Computed values

| compound | symmetry | system | method | mean outward shift of the defect site's first shell of neighbours [Å] | largest shift of a host atom [Å] |
|---|---|---|---|---|---|
| cubic CsRbHgTe | F4̄3m | neutral Rb vacancy (VRb), 32-atom supercell | r²SCAN | -0.804 | 1.719 |
| monoclinic Ca₃Cu₂Ga₉ | C2/m | neutral Ga vacancy (VGa) (8-fold site), 28-atom supercell | r²SCAN | 0.004 | 0.232 |
| trigonal Pt₅S₂Se₃Te₅ | P3m1 | neutral Te vacancy (VTe) (site 1 of 5), 60-atom supercell | r2SCAN+D3(BJ) | 0.076 | 0.258 |
| hexagonal KCuS | P6₃/mmc | neutral Cu vacancy (VCu), 24-atom supercell | r²SCAN | 0.059 | 0.127 |
| trigonal Au₃CuSn₄ | P3̄m1 | neutral Au vacancy (VAu) (site 4 of 4), 48-atom supercell | r²SCAN | -0.121 | 0.140 |
| trigonal Zr₂TiMo₃N₆ | P312 | neutral Mo vacancy (VMo) (site 1 of 3), 36-atom supercell | r²SCAN | 0.097 | 0.316 |
| orthorhombic In₄GaAsSb₄ | Imm2 | neutral Sb vacancy (VSb) (site 3 of 4), 30-atom supercell | r²SCAN | -0.292 | 1.113 |
| monoclinic Ca₃Pt₇Cu₂ | C2/m | neutral Cu on the Ca site (CuCa) (16-fold site), 36-atom supercell | r²SCAN | -0.040 | 0.207 |
| trigonal In₂GeSTe₂ | P3m1 | neutral Te vacancy (VTe) (next to 6 In), 24-atom supercell | r²SCAN | -0.445 | 2.002 |
| In2PSb | P1 | neutral Sb-on-In antisite (site 2 of 4), 32-atom cell | r²SCAN | 0.116 | 0.230 |
| orthorhombic InGa₇P₂As₆ | Cmm2 | neutral As on the Ga site (AsGa) (site 1 of 5), 32-atom supercell | r²SCAN | 0.136 | 0.151 |
| Ag2HgBr4 | I-42m | neutral Ag vacancy, 35-atom cell | r²SCAN | -0.189 | 0.225 |
| tetragonal RuCo₂Ni | P4/mmm | neutral Co vacancy (VCo), 32-atom supercell | r²SCAN | -0.018 | 0.079 |
| tetragonal Zn₄S₂SeTe | P4̄m2 | neutral S vacancy (VS), 32-atom supercell | HSE | 0.031 | 0.767 |
| monoclinic MgCd₂Te₃ | Cm | neutral Te vacancy (VTe) (site 5 of 6), 36-atom supercell | r²SCAN | -0.366 | 1.244 |
| monoclinic Ga₄Al₄NP₇ | Cm | neutral Ga on the P site (GaP) (site 3 of 7), 32-atom supercell | r²SCAN | 0.093 | 0.172 |